Calculated properties

* Ac$_{2}$ZnGeO$_{6}$ in #225: DFT-r2SCAN E$_{f}$ -2.81 eV/atom